DFT results

According to PET-OMAD-S (machine-learned potential), the (110) face of L21 NbRu₂Al (8.7 Å thin film) has a surface formation energy of 2.67 J m-2.
At the LDA level, the (110) face of B1 Nb1 O4 (#141) (8.7 Å thin film) shows a surface formation energy of 1.81 J m-2.
According to r²SCAN, the (0001) surface of D019 MgCd3 (P63/mmc) (12.6 Å film) (remark: doubtful: it includes the strain energy of another functional's geometry) has a surface formation energy of 0.49 J m-2.
At the MACE-MPA-0 (machine-learned potential) level, the (100) face of Be2 Ca1 Ge2 (#129) (6.0 Å thin film) shows a surface formation energy of 0.83 J m-2.
At the PBEsol level, the (110) face of Mn1 V1 (#221) (10.1 Å thin film) (remark: doubtful) shows a surface formation energy of 3.43 J m-2.
As measured, O2 Ti1 (rutile, P42/mnm) has a mean surface energy of 2.2 J/m² (anhydrous surface). According to PBEsol, the (010) face of O2 Ti1 (#62) (3.7 Å thin film) has a surface formation energy of 0.38 J m-2.
At the PET-OMAD-S (machine-learned potential) level, the (001) face of MoAlB MAB phase (7.7 Å thin film) shows a surface formation energy of 2.84 J m-2.
According to PBEsol, the (110) face of cubic BN (7.7 Å thin film) has a surface formation energy of 3.16 J m-2.